DFT results

r2SCAN on r2SCAN+rVV10 geometries predicts that an N atom (in C2H7NSi; bonded to 2 C and Si) of the adsorbed product of the step N-SiH(NMe2)2* + H → N-SiH(NMe2)* + HNMe2 (earlier: SiH(NMe2)3 binds at N-H and loses NMe2 as HNMe2) on (0001)-oriented β-Si3N4 with surface concentrations of 6.0 × 10¹⁴ NH2/cm² and 6.0 × 10¹⁴ NH/cm² (coverage 0.67 per nm²) (remark: the product may have lower forms) has a Bader charge on N in the ground state of -1.51 e, a final-state Bader charge of N, including the core-hole charge of -1.34 e, a ground-state μ_spin(N) of 0.12 Bohr magnetons, a spin moment on the nitrogen atom in the core-hole final state of 0.05 Bohr magnetons and a Bader electrons gained by the adsorbate upon core-hole creation (overestimates the charge transfer) of 0.15.